DFT results

Within harmonic transition-state theory on optB88-vdW//rev-vdW-DF2, the reaction Ru(Me-amd)2(CO)2* → Ru(CH3NC(CH3)NCH2)(Me-amd)(CO)2* + H* on Ru/Si-terminated CsCl-type RuSi(110) (Me-amd: N,N'-dimethylacetamidinate) (remark: the same calculation in rev-vdW-DF2 missed its lab check on barriers; no saddle, and the path may rise further) is found to have a log10 k<sub>f</sub>(200 °C) in s⁻¹ of 6.5, a log10 k<sub>f</sub>(300 °C) in s⁻¹ of 7.6, a log10 k<sub>f</sub>(400 °C) in s⁻¹ of 8.3, a 300 °C reverse rate constant per site at unit coverages, log10(k/s⁻¹) of -2.5 and a log₁₀ of the surface reaction probability per collision from the gas phase at 300 °C of -2.5.